Within r²SCAN, tetragonal Al4 Mn1 Ni5 in P4/mmm, No. 123 is found to have a density of states within about 0.2 eV of the Fermi level of 0.442 states/eV per atom, a spin polarisation near the Fermi level of -16.85 % and a largest spin moment on one atom of 3.802 μB.
tetragonal titanium tritelluride in P4/mmm, No. 123 was studied in LDA, where its volume equals 26.4 Å³/atom.
Within PET-MAD-S 1.6 (machine-learned potential), triclinic Ge1 O6 Si1 Sn1 in P1, No. 1 (biaxially strained by +1.6% in the (010) plane) is found to have a volume of 14.8 Å³/atom.
Within PBEsol, cubic Mo2 Ni1 Pt1 Si2 in F-43m, No. 216 is found to have a density of states within about 0.4 eV of the Fermi level of 1.035 states/eV per atom, a spin polarisation near the Fermi level of 6.51 % and a largest spin moment on one atom of 0.664 μB.
monoclinic C6H12N2Te4Sn in C2/c, No. 15 was studied in HISS+SOC, where its calculated band gap equals 2.34 eV.
Within PBEsol, tetragonal Fe1 Ir2 Mo1 in P4/mmm, No. 123 is found to have a bulk modulus of 346 GPa.
Within r²SCAN, BaNiO3-type barium titanium selenide (-1% uniaxial strain parallel to [0001]) is found to have an energy relative to the unstrained cell of 0.883 meV/atom and a uniaxial stress, positive in tension of -0.905 GPa.
Within OFR2, Si5Sn in Cmmm (remark: doubtful: it includes the strain energy of another functional's geometry) is found to have a formation energy of 0.63 eV/atom.
tetragonal Fe1 Ga1 Y1 in P4/nmm, No. 129 (biaxially strained by +2% in the (110) plane) was studied in LDA, where its density of states within about 0.2 eV of the Fermi level equals 0.775 states/eV per atom.
Within r2SCAN+D3(BJ), monoclinic C8H2I4O4 in C2/m, No. 12 is found to have a formation energy of -0.34 eV/atom.
Within GW (G₀W₀@HSE06), cubic C2 N4 Si1 in Pn-3m, No. 224 (biaxially strained by +3.6% in the (111) plane) is found to have a median energy of the optical transitions of 10.17 eV.
Within GFN1-xTB (tight binding), rhombohedral C2 Ge1 Si1 in R3m, No. 160 (under an applied pressure of 1.5 GPa) is found to have a volume of 12.5 Å³/atom.
Within HSE06+D3(BJ), F in C2/m is found to have a volume of 18.5 Å³/atom.
Within HSE06, ZnSiN2 in R3m (on the lattice of ZnGeN2) is found to have a calculated band gap of 1.46 eV.
Pb2SeBr2 in R-3m was studied in r2SCAN+rVV10, where its lattice constant a equals 4.368 Å, its lattice constant c equals 29.65 Å, its density equals 6.643 g/cm³, its mean distance to the nearest neighbour equals 3.048 Å, its shortest distance from Se to its first shell of neighbours equals 3.087 Å and its longest distance from Se to its first shell of neighbours equals 3.087 Å.
SrCaIr2In8 in Pmm2 was studied in r²SCAN, where its formation energy equals -0.47 eV/atom.
Within SevenNet-0 (machine-learned potential), tetragonal Co4 Cu1 V4 Zn3 in I4mm, No. 107 is found to have a volume of 12.5 Å³/atom.
trigonal Cd2 S2 Te1 Zn1 in P3m1, No. 156 (-1.5% uniaxial strain parallel to [1-100]) was studied in r²SCAN, where its mean transverse strain equals 0.522 %.
Within PBEsol, Ag2CuIn in P3m1 is found to have a volume of 16.9 Å³/atom.
Bi4Ge3O12 in I4/mmm was studied in rev-vdW-DF2, where its electron effective mass equals 0.42 m_e.
HfAu5 in Cmmm was studied in r2SCAN+rVV10 (remark: doubtful: it includes the strain energy of another functional's geometry), where its formation energy equals -0.27 eV/atom.
Within PBEsol, Rb2CuNiCl6 in P-3m1 (+2% biaxial strain in the (0001) plane) is found to have a spin polarisation near the Fermi level of -14.10 % and a largest spin moment on one atom of 1.290 μB.
rhombohedral Cd3 Hg2 S1 Se4 in R3m, No. 160 (-1% uniaxial strain parallel to [0001]) was studied in HSE06, where its calculated smallest direct gap equals 0.604 eV.
Within SevenNet-0 (machine-learned potential), Cs2NaNbOF5 in I4mm (+1% uniaxial strain along [110]) is found to have a volume of 18.2 Å³/atom.